Computed values

DD-PBE0 on HSE06 geometries run on silicon, Cu in an interstitial position next to a Zn substitutional, charge 0, spin 1/2, about Cs symmetry, nucleus: Si with 4 Si at 2.36 to 2.37 Å, 3.82 Å from the atom with the most spin, mean of 2 alike finished: net spin on the atom (in its Voronoi cell) = 0.027 electrons
DD-PBE0 on HSE06 geometries run on 4H-silicon carbide (space group #186), Zn on the Si site, 4H polytype, charge -1, spin 1/2, on the hexagonal site of Si, about Cs symmetry, nucleus: Si with 4 C at 1.85 to 1.89 Å, 1.85 Å from the atom with the most spin finished: net spin on the atom (in its Voronoi cell) = 0.004 electrons
PBEsol on HSE06 geometries run on monoclinic hafnium oxide (space group #14), O-site vacancy next to Sn on the Hf site, charge -1, spin 1/2, on the O site with 3 Hf at a mean 2.08 Å, about C1 symmetry, nucleus: Sn with 3 O at 2.12 to 2.44 Å, part of the defect and with the most spin finished: net spin on the atom (in its Voronoi cell) = 0.347 electrons